Calculations on a free-standing (011) film of 8 cation layers cut from polar orthorhombic (Pca21) Hf0.5Zr0.5O2 (polar axis c, Hf and Zr in alternate planes, with 3 H2O taken up on each face and 1 × (H⁺ taken off on the positive face and H⁺ added on the negative face) per 37 Å² cell) with r2SCAN+rVV10 (remark: not checked against measurements; some molecules are loosely bound and turn easily; sensitive to the arrangement of H; the k-mesh can miss a band edge) yield an electron affinity (from the bulk band edge, polarization's positive face) of 1.47 eV and an electron affinity (from the bulk band edge, polarization's negative face) of 2.12 eV.